Simulation summary

TlNaF4 (space group No. 166) was studied in DFT-LDA, where its lowest zone-center optical phonon frequency (negative if imaginary) equals 105.6 cm⁻¹.
Within PBE+D3(BJ), ordered In0.5Ga0.5Se (space group No. 160) is found to have an electron effective mass of 0.07 m_0.
Within DFT-LDA, VHfN2 (space group No. 187) is found to have a mean density of states in a window of roughly ±0.2 eV centred on E_F of 0.420 states/eV per atom and an average electron speed at the Fermi level of 3.410 10⁵ m/s.
Within DFT (PBEsol), L12 Ag3Mg (space group No. 221) ((001) biaxial strain, ε = +1%) is found to have a ρ of 8.444 g/cm³, an average nearest-neighbor distance of 2.882 Å, a minimum first-shell distance around Mg of 2.882 Å, a longest Mg–neighbour distance in the first coordination sphere of 2.913 Å and a relative change in the (001) interplanar spacing of -1.196 %.